anhydrite (CaSO4) [Cmcm], -1.6% uniaxial strain along [100] by mBJ (remark: doubtful) => directional harmonic mean hole mass ⟨1/m<sub>h</sub>*⟩⁻¹ 4.481 m0
Sr2HfPbO6 [Fm-3m] by DFT (PBEsol) => directional harmonic mean hole mass ⟨1/m<sub>h</sub>*⟩⁻¹ 1.229 m0
LaLuNb<sub>2</sub>O<sub>8</sub> [No. 5] by DFT (PBEsol) (remark: doubtful) => directional harmonic mean hole mass ⟨1/m<sub>h</sub>*⟩⁻¹ 1.665 m0
Al<sub>4</sub>PAs<sub>3</sub> [No. 25], +2.25% biaxial strain in the (001) plane by RPBE => directional harmonic mean hole mass ⟨1/m<sub>h</sub>*⟩⁻¹ 0.241 m0, E<sub>strain</sub> 7.707 meV per atom, mean in-plane stress (negative in compression) 2.316 GPa
orthorhombic tantalum(V) nitride by DFT (PBEsol) => directional harmonic mean hole mass ⟨1/m<sub>h</sub>*⟩⁻¹ 0.522 m0
Pb<sub>3</sub>ZrTi<sub>2</sub>O<sub>9</sub> [No. 99], +1.5% biaxial strain in the (001) plane by DFT (PBE) => directional harmonic mean hole mass ⟨1/m<sub>h</sub>*⟩⁻¹ 0.579 m0, E<sub>strain</sub> 1.954 meV per atom, mean in-plane stress (negative in compression) 1.129 GPa
TiSi4C5 [R3m] by GFN1-xTB (tight binding) => directional harmonic mean hole mass ⟨1/m<sub>h</sub>*⟩⁻¹ 1.375 m0
niobium mononitride (NbN) [No. 109] by DFT (PBEsol) (remark: doubtful: the gap is so narrow that the bands may be inverted) => directional harmonic mean hole mass ⟨1/m<sub>h</sub>*⟩⁻¹ 0.852 m0